Simulation summary

Compound & Space group & System & Method & Remark & Result & experimental value \\
\hline
AuHfIn & F-43m & - & PBEsol on HSE06 bands + SOC & doubtful & μh (300 K, directional average) 87.50 cm²/Vs & - \\
B2PSb & R3m & - & PBEsol on HSE06 bands + SOC & doubtful & μh (300 K, directional average) 2610 cm²/Vs; in-plane (ab) hole mobility at 300 K 3378 cm²/Vs; μh along c at 300 K 1073 cm²/Vs; 300 K average hole mobility in the plane of the applied strain 2225 cm²/Vs; hole drift mobility perpendicular to the plane of strain (T = 300 K) 3378 cm²/Vs & - \\
half-Heusler GePtTi & F-43m & at 15 GPa & PBEsol on HSE06 bands + SOC & - & μh (300 K, directional average) 95.14 cm²/Vs & - \\
chalcopyrite-type zinc germanium diphosphide & - & +3.6% biaxial strain in the (001) plane & PBEsol on HSE06 bands + SOC & - & μh (300 K, directional average) 1084 cm²/Vs; 300 K average hole mobility in the plane of the applied strain 774.4 cm²/Vs; hole drift mobility perpendicular to the plane of strain (T = 300 K) 1702 cm²/Vs & unstrained ZnGeP2 (chalcopyrite, I-42d): hole mobility = 20 cm²/(V s) \\